We ran rev-vdW-DF2 on the ligand-dissociation step Ru(cyclo[CCHCHCHCH])(C2H5)(CO)2* ⟶ Ru(C2H5)(CO)2* + cyclo[CCHCHCHCH]* at the Ru(10-11) surface and found that its Ru-C distance in the transition state (breaking bond) is 3.21 Å, its magnitude of the transition state's imaginary frequency (rigid slab) is 79 cm-1, its net Bader charge on the adsorbate in the transition state is -1.25 e and its zero-point correction to the forward barrier is -0.05 eV.